With r²SCAN+SOC, we obtain for a neutral vacant copper site (site 2 of 5) in LaCu₁₀In (Pmmm) (simulation box of 24 atoms) a density of states N(E) averaged over approximately E_F ± 0.4 eV of 0.394 states/eV per atom.

Calculations on Ca₁₀PbSb₅ (Amm2) (middle dopant pair) with r2SCAN yield a lattice parameter along the a axis of 13.95 Å, a lattice parameter b of 15.81 Å, a cell parameter along the c axis of 9.118 Å and a shortest Pb···Pb pair distance d_min of 4.988 Å.

Calculations on the (100) surface plane of Fe₂Pt₃ (Fdd2) (film 9.2 angstroms in thickness) with PET-OMat-S (machine-learned potential) yield an E_surf of 1.44 J/m2.

Calculations on ScHfZr2 (Pnma) with r2SCAN yield an average volume per atom of 23.3 A^3/atom.